When VW2Mo2 (space group C2/m) is calculated with r2SCAN, the average partial charge on vanadium by Bader partitioning is 0.73 e, the average partial charge on tungsten by Bader partitioning is -0.23 e and the average partial charge on molybdenum by Bader partitioning is -0.13 e.